Simulation summary

| Compound | Space group | Theory | Formation energy from the elements [eV per atom] |
|---|---|---|---|
| ScTe₂ | No. 71 | r2SCAN+rVV10 | -1.14 |
| NiSnS | No. 198 | r²SCAN | -0.42 |
| Pb₂Bi₂Se₅ | No. 164 | r2SCAN+rVV10 | -0.54 |
| Ca2CdSb2 | Pnma | r2SCAN+rVV10 | -0.96 |
| AlGe | No. 58 | r²SCAN | 0.04 |
| AuInBi | No. 166 | r2SCAN+rVV10 | -0.14 |
| CeFeSi | P4/nmm | r²SCAN | -0.47 |
| NaBe₇Sn₈As₁₆ | No. 82 | r²SCAN | -0.20 |